amorphous Si60C40 at 2.417 g/cm³ was studied in r2SCAN with HSE06's shift (remark: a learned potential made the glass; this method failed a lab check: refractive index), where its refractive index at 633 nm equals 3.299.

amorphous La66Hf29Al5 oxide was studied in r2SCAN+rVV10 (remark: a learned potential made the glass), where its density equals 6.898 g/cm³, its Young's modulus equals 86.814 GPa, its mean coordination of the cations equals 6.346, its mean bond length equals 2.351 Å and its formation energy equals -3.704 eV/atom.

amorphous As$_{7}$Ge$_{24}$Se$_{40}$Te$_{29}$ was studied in r2SCAN+rVV10 (remark: a learned potential made the glass), where its mean Born charge (As) equals 1.22 e, its mean Born charge (Ge) equals 2.35 e, its mean Born charge (Se) equals -1.32 e and its mean Born charge (Te) equals -0.37 e.

amorphous Al$_{0.78}$Mg$_{0.22}$O$_{1.39}$ was studied in r2SCAN with HSE06's shift (remark: a learned potential made the glass), where its calculated Tauc gap equals 5.238 eV and its refractive index at 633 nm equals 1.664.

Within HSE, Mg replacing Ti in amorphous O$_{0.6667}$Ti$_{0.3333}$ (averaged over sites) (remark: this method missed its lab check; a learned potential made the glass) is found to have a vertical level above valence band (charge -1 to -2) of 3.17 eV and a vertical level below conduction band (charge -1 to -2) of 1.08 eV.

Within r²SCAN, amorphous B$_{16}$Fe$_{56}$P$_{12}$Si$_{16}$ (remark: a learned potential made the glass) is found to have a density of 6.34 g/cm³.

Within r2SCAN+rVV10, amorphous Sb$_{47}$Se$_{29}$Te$_{24}$ (remark: a learned potential made the glass; this method failed its lab check; its conductivities tend to be low) is found to have a Allen-Feldman thermal conductivity at 300 K of 0.164 W/(m K) and a thermal diffusivity at 300 K of 0.133 mm²/s.

amorphous AlHfO$_{x}$N$_{y}$ (Al:Hf = 80:20, O:N = 50:50) was studied in r2SCAN+rVV10 (remark: a learned potential made the glass), where its density equals 4.86 g/cm³.

Within r2SCAN+rVV10, amorphous As$_{0.5}$Se$_{0.5}$ (remark: a learned potential made the glass) is found to have a harmonic heat capacity (100 K) of 0.225 J/(g K), a harmonic heat capacity (150 K) of 0.269 J/(g K), a harmonic heat capacity (200 K) of 0.290 J/(g K), a harmonic heat capacity (250 K) of 0.301 J/(g K), a harmonic heat capacity (300 K) of 0.308 J/(g K) and a harmonic heat capacity (400 K) of 0.315 J/(g K).

amorphous Zr$_{0.42}$Te$_{0.58}$O$_{2}$ was studied in r2SCAN+rVV10 (remark: a learned potential made the glass), where its density equals 5.26 g/cm³.

Within r2SCAN+rVV10, amorphous Ta50Bi30Al12Nb8 oxide (remark: a learned potential made the glass; this method failed its lab check; its conductivities tend to be low) is found to have a Allen-Feldman thermal conductivity (100 K) of 0.312 W/(m K), a Allen-Feldman thermal conductivity (150 K) of 0.421 W/(m K), a Allen-Feldman thermal conductivity (200 K) of 0.502 W/(m K), a Allen-Feldman thermal conductivity (250 K) of 0.562 W/(m K), a Allen-Feldman thermal conductivity (400 K) of 0.663 W/(m K) and a Allen-Feldman thermal conductivity (500 K) of 0.696 W/(m K).

Within r²SCAN, amorphous Sn$_{0.53}$In$_{0.47}$O$_{1.765}$ (remark: a learned potential made the glass) is found to have a static dielectric constant of 14.783.

Within r2SCAN+rVV10, amorphous Ge36As33Se31 (remark: a learned potential made the glass) is found to have a density of 4.821 g/cm³, a Young's modulus of 35.250 GPa, a mean coordination of 3.060, a mean bond length of 2.466 Å and a formation energy of -0.027 eV/atom.

Within r²SCAN, F on O's site in amorphous SrTiO3 (mean over sites, Fermi level at the valence band's top, against F2 molecules and O2 molecules) (remark: the same calculation in HSE06 failed its lab check; a learned potential made the glass) is found to have a formation energy (charge +1) of -2.91 eV, a formation energy (charge 0) of 0.32 eV and a formation energy (charge -1) of 3.68 eV.

amorphous B$_{16}$Fe$_{65}$Hf$_{19}$ was studied in r²SCAN (remark: a learned potential made the glass), where its harmonic heat capacity (100 K) equals 0.178 J/(g K), its harmonic heat capacity (150 K) equals 0.237 J/(g K), its harmonic heat capacity (200 K) equals 0.271 J/(g K), its harmonic heat capacity (250 K) equals 0.292 J/(g K), its harmonic heat capacity (300 K) equals 0.306 J/(g K) and its harmonic heat capacity (400 K) equals 0.322 J/(g K).

Within r2SCAN+rVV10, amorphous Al$_{0.73}$Si$_{0.27}$O$_{1.635}$ (remark: a learned potential made the glass; this method failed its lab check; its conductivities tend to be low) is found to have a Allen-Feldman thermal conductivity (600 K) of 1.52 W/(m K).

amorphous Sn$_{0.51}$Zn$_{0.22}$W$_{0.2}$Ga$_{0.07}$O$_{1.945}$ was studied in r2SCAN+rVV10 (remark: a learned potential made the glass), where its harmonic heat capacity (500 K) equals 0.440 J/(g K) and its harmonic heat capacity (600 K) equals 0.456 J/(g K).

Within r2SCAN+rVV10, amorphous Se$_{65}$Si$_{35}$ (remark: a learned potential made the glass) is found to have an electronic dielectric constant of 4.78 and a static dielectric constant of 6.44.

Within r²SCAN, amorphous Ta$_{0.33}$Ti$_{0.28}$Te$_{0.39}$O$_{2.165}$ (remark: a learned potential made the glass) is found to have a static dielectric constant of 22.509.

amorphous As$_{27}$S$_{32.6}$Sb$_{5}$Se$_{35.4}$ was studied in r2SCAN+D3 (remark: a learned potential made the glass), where its formation energy equals -0.036 eV/atom.

amorphous Sn$_{0.58}$Zn$_{0.42}$O$_{1.58}$ was studied in r2SCAN+rVV10 (remark: a learned potential made the glass), where its density equals 6.37 g/cm³.

Within r2SCAN+rVV10, amorphous SiAlO$_{x}$N$_{y}$ (Si:Al = 59:41, O:N = 51:49) (remark: a learned potential made the glass; this method failed its lab check; its conductivities tend to be low) is found to have a Allen-Feldman thermal conductivity (100 K) of 0.490 W/(m K), a Allen-Feldman thermal conductivity (150 K) of 0.769 W/(m K), a Allen-Feldman thermal conductivity (200 K) of 0.980 W/(m K), a Allen-Feldman thermal conductivity (250 K) of 1.14 W/(m K), a Allen-Feldman thermal conductivity (400 K) of 1.41 W/(m K) and a Allen-Feldman thermal conductivity (500 K) of 1.51 W/(m K).

Within r2SCAN+rVV10, amorphous C$_{0.39}$Si$_{0.31}$N$_{0.3}$ (mass density 3.157 g cm⁻³) (remark: a learned potential made the glass) is found to have a pressure of 9.3 GPa.

amorphous As$_{30}$Se$_{14}$Te$_{56}$ was studied in r2SCAN with HSE06's shift (remark: a learned potential made the glass), where its refractive index at 1550 nm equals 4.381.

amorphous Si$_{0.84}$P$_{0.16}$O$_{2.08}$ was studied in r2SCAN with HSE06's shift (remark: a learned potential made the glass), where its calculated Tauc gap equals 7.845 eV and its refractive index at 633 nm equals 1.478.

Within r2SCAN+rVV10, amorphous Sb$_{36}$Se$_{30}$Te$_{34}$ (remark: a learned potential made the glass) is found to have an electronic dielectric constant of 15.5 and a static dielectric constant of 50.0.

amorphous Sb$_{45}$Se$_{55}$ was studied in r2SCAN+rVV10 (remark: a learned potential made the glass), where its harmonic heat capacity (500 K) equals 0.251 J/(g K) and its harmonic heat capacity (600 K) equals 0.252 J/(g K).

Within r2SCAN+rVV10, amorphous La$_{0.55}$Al$_{0.4}$Ta$_{0.05}$O$_{1.55}$ (remark: a learned potential made the glass; this method failed its lab check; its conductivities tend to be low) is found to have a Allen-Feldman thermal conductivity (100 K) of 0.400 W/(m K), a Allen-Feldman thermal conductivity (150 K) of 0.544 W/(m K), a Allen-Feldman thermal conductivity (200 K) of 0.644 W/(m K), a Allen-Feldman thermal conductivity (250 K) of 0.712 W/(m K), a Allen-Feldman thermal conductivity (400 K) of 0.819 W/(m K) and a Allen-Feldman thermal conductivity (500 K) of 0.851 W/(m K).

amorphous Si$_{0.41}$B$_{0.23}$Ca$_{0.19}$Al$_{0.17}$O$_{1.61}$ was studied in r2SCAN+rVV10 (remark: a learned potential made the glass), where its longitudinal speed of sound equals 5.28 km/s and its transverse speed of sound equals 3.06 km/s.

Within r²SCAN, interstitial Al in amorphous Al3O3N (mean over sites) (remark: the same calculation in HSE06 failed its lab check in oxides; a learned potential made the glass) is found to have a transition level above valence band (+3/+2) of 2.40 eV, a transition level above valence band (+2/+1) of 2.29 eV and a transition level above valence band (+3/+1) of 2.34 eV.

Within r2SCAN+rVV10, amorphous SiAlZrYO$_{x}$N$_{y}$ (Si:Al:Zr:Y = 70:13:9:8, O:N = 62:38) (remark: a learned potential made the glass; this method failed its lab check; its conductivities tend to be low) is found to have a Allen-Feldman thermal conductivity (600 K) of 1.23 W/(m K).

Within r2SCAN with HSE06's shift, amorphous Ge$_{23}$Se$_{31}$Sn$_{14}$Te$_{32}$ (remark: a learned potential made the glass; this method failed a lab check: Tauc gap, between like materials) is found to have a calculated Tauc gap of 0.702 eV.